Computed values

Pt7MgLu6 in R-3, (8-3-52)-oriented surface by r²SCAN => surface energy 1.36 J/m²
Th3Co3Sb4 in I-43d, (321) surface by r²SCAN => surface energy 1.14 J/m²
BeB4ON4 in R3m, (11-20) surface by r²SCAN => surface energy 2.32 J/m²
B2SO6 in P21/c, (110)-oriented surface by r2SCAN+rVV10 => surface energy 0.26 J/m²